DFT results

* triclinic Hf15CaO31 in P1, triclinic: DFT-r2SCAN mean atomic volume 11.9 Å³ per atom
* tetragonal HgSb2 in I4122, tetragonal: r2SCAN+rVV10 mean atomic volume 31.6 Å³ per atom